Simulation summary

Si(110), with one H on each top Si atom, after replacing 9.6 H per nm² by F, removal of one surface atom as SiF4(g), 1.25 nm² cell | RPBE//r2SCAN+rVV10 (remark: not checked against measurements; an upper bound) | ΔE_rem (minimum over sites found, any ligands supplied by the surface) 1.83 eV